DFT results

According to vdW-DF-C09, Sc2Ge2Te5 in P-3m1 has a harmonic average of the effective mass of holes over crystal directions of 0.777 m_0. According to LDA, Pb4SSe2Te in R3m (+1% biaxial strain in the (0001) plane, other dimensions held) (remark: doubtful) has a harmonic average of the effective mass of holes over crystal directions of 0.126 m_0. According to PBEsol, CaBaTi2O6 (calcium barium titanium oxide) in P4mm (remark: doubtful) has a harmonic average of the effective mass of holes over crystal directions of 1.380 m_0. At the PBE level, InAlO3 (indium aluminum oxide) in P63/mmc shows a harmonic average of the effective mass of holes over crystal directions of 1.478 m_0. At the PBEsol level, Ga3AlO6 in Cm (+2% uniaxial strain along [010], other dimensions held) (remark: doubtful) shows a harmonic average of the effective mass of holes over crystal directions of 3.711 m_0. According to GLLB-SC, In2Ge2O7 in Fd-3m (+2.4% biaxial strain in the (001) plane) (remark: doubtful) has a harmonic average of the effective mass of holes over crystal directions of 1.048 m_0. At the RPBE level, ScGa2BP4 in Pm (at 8 GPa) shows a harmonic average of the effective mass of holes over crystal directions of 0.590 m_0. According to PBEsol, BaSc2SnO6 (barium scandium tin oxide) in R32 (remark: doubtful) has a harmonic average of the effective mass of holes over crystal directions of 1.425 m_0. According to rVV10, MoWTe4 (molybdenum tungsten telluride) in P-6m2 (remark: doubtful) has a harmonic average of the effective mass of holes over crystal directions of 1.371 m_0. According to PBE, Zn2Sn2P3As in C2 (+1% biaxial strain in the (010) plane) has a harmonic average of the effective mass of holes over crystal directions of 0.094 m_0, an elastic strain energy of 1.435 meV atom⁻¹ and a ⟨σ∥⟩ (tension positive) of 0.957 GPa. At the PBEsol level, Si2N2O in Cmc21 (+1.2% biaxial strain in the (010) plane) shows a harmonic average of the effective mass of holes over crystal directions of 2.070 m_0, an elastic strain energy of 3.407 meV atom⁻¹ and a ⟨σ∥⟩ (tension positive) of 4.009 GPa. According to PBE, ScGe2TaO6 in P4/mmm has a harmonic average of the effective mass of holes over crystal directions of 1.726 m_0. At the GLLB-SC level, a sheet of ScGeBiSe4 shows a harmonic average of the effective mass of holes over crystal directions of 0.495 m_0. At the PBE level, In4GaAl3N8 (indium gallium aluminum nitride) in Cm (-0.5% biaxial strain in the (001) plane) shows a harmonic average of the effective mass of holes over crystal directions of 0.392 m_0, an elastic strain energy of 0.616 meV atom⁻¹ and a ⟨σ∥⟩ (tension positive) of -1.368 GPa. At the PBE level, Hf3ZrO8 (hafnium zirconium oxide) in P-4m2 (+2.4% biaxial strain in the (001) plane) (remark: doubtful) shows a harmonic average of the effective mass of holes over crystal directions of 1.408 m_0. According to PBEsol, tungstic oxide (WO3) in Cmcm (-2% uniaxial strain along [100]) (remark: doubtful) has a harmonic average of the effective mass of holes over crystal directions of 1.626 m_0. At the vdW-DF-cx level, elpasolite cesium lithium lanthanum chloride in Fm-3m (+2.25% shear strain between [001] and [110]) (remark: doubtful) shows a harmonic average of the effective mass of holes over crystal directions of 1.799 m_0. According to r2SCAN, Y2InGaO6 (yttrium indium gallium oxide) in P-6m2 (+2% uniaxial strain along [11-20], other dimensions held) has a harmonic average of the effective mass of holes over crystal directions of 1.228 m_0, an elastic strain energy of 3.962 meV atom⁻¹ and a uniaxial stress σ (positive in tension) of 4.685 GPa. According to PBE, KAgPdBr4 (potassium silver palladium bromide) in Pmmm has a harmonic average of the effective mass of holes over crystal directions of 1.485 m_0. According to PBE, lead titanium oxide (PbTiO3) in Pm-3m (on the lattice of PbHfO3) (remark: doubtful) has a harmonic average of the effective mass of holes over crystal directions of 1.580 m_0. At the PBE level, ScAlN2 (scandium aluminum nitride) in P-6m2 shows a harmonic average of the effective mass of holes over crystal directions of 0.379 m_0. At the LDA level, wurtzite CdS in P63mc shows a harmonic average of the effective mass of holes over crystal directions of 0.300 m_0. As measured, CdS (P63mc) has a hole mass of 0.8 m_e (density-of-states). According to PBE+D3(BJ), Rb2LiBiCl6 in P4/mmm has a harmonic average of the effective mass of holes over crystal directions of 0.205 m_0. At the GFN1-xTB (tight binding) level, AgCu2Br3 (silver copper bromide) in I-4m2 shows a harmonic average of the effective mass of holes over crystal directions of 2.583 m_0, a Hill-averaged shear modulus GH of 8.59 GPa, a VRH Young's modulus of 24.27 GPa, a single-crystal elastic constant C11 of 59.49 GPa and a single-crystal elastic constant C12 of 34.19 GPa. At the r2SCAN level, Y2ScGaN4 (yttrium scandium gallium nitride) in R-3m shows a harmonic average of the effective mass of holes over crystal directions of 0.605 m_0. According to rSCAN, Ga8P7As in Cm has a harmonic average of the effective mass of holes over crystal directions of 0.228 m_0. At the rSCAN level, zinc metasilicate (ZnSiO3) in R32 (remark: doubtful) shows a harmonic average of the effective mass of holes over crystal directions of 1.335 m_0. According to PBEsol, chalcopyrite BeSiN2 in I-42d (+1.6% uniaxial strain along [001]) has a harmonic average of the effective mass of holes over crystal directions of 0.845 m_0, an elastic strain energy of 2.021 meV atom⁻¹ and a uniaxial stress σ (positive in tension) of 5.032 GPa. According to PBEsol, SbFeO2F2 in C2/c (+2% biaxial strain in the (100) plane) (remark: doubtful) has a harmonic average of the effective mass of holes over crystal directions of 0.994 m_0. At the mBJ level, dilead trioxide (Pb2O3) in P21/c shows a harmonic average of the effective mass of holes over crystal directions of 2.021 m_0. According to PBEsol, rutile germanium oxide in P42/mnm (-1% biaxial strain in the (100) plane) has a harmonic average of the effective mass of holes over crystal directions of 1.370 m_0, an elastic strain energy of 2.272 meV atom⁻¹ and a ⟨σ∥⟩ (tension positive) of -3.706 GPa. At the PBEsol level, SnSi3O8 in C2 (-1.5% uniaxial strain along [010]) (remark: doubtful) shows a harmonic average of the effective mass of holes over crystal directions of 3.863 m_0.